Computed values

A 2D sheet of CdI2-type hafnium disulphide (number of layers: 1) was studied in PBE+rVV10L (remark: doubtful: it includes the strain energy of another functional's geometry), where its E_f equals -1.59 eV atom⁻¹.

A Bi-for-Ge substitution in phenacite-type germanium(IV) nitride (1-in-12 replacement) was studied in PET-OMat-S (machine-learned potential), where its energy of substitution equals 4.43 eV.

monoclinic W3Ge2Si4 in C2/m, no. 12 was studied in PET-MAD-S 1.6 (machine-learned potential) (remark: without LO-TO splitting), where its highest-frequency Γ mode without LO–TO splitting equals 416 cm^-1.

Within DFT-PBE, an Au-for-Pt substitution in orthorhombic platinum monosilicide (1-in-16 replacement) is found to have a lattice parameter a of 5.673 Å, a b of 3.652 Å, a unit cell dimension c of 5.983 Å, an average of the 10 shortest interatomic distances from the doping site of 2.738 Å and a lattice volume change on a per-atom basis of 0.824 %.